Q: What does DD-PBE0 on HSE06 geometries give for the B_Si-Coᵢ associate in Si (charge 0, spin 1, about C3v symmetry, nucleus: Si with 4 Si at 2.35 to 2.37 Å, 4.63 Å from the atom with the most spin, mean of 3 alike) (remark: the isotropic part lacks core polarization)?
A: The isotropic ²⁹Si hyperfine coupling a is -5.31 MHz and the axial ²⁹Si hyperfine coupling b (A∥ = a + 2b) is -0.92 MHz.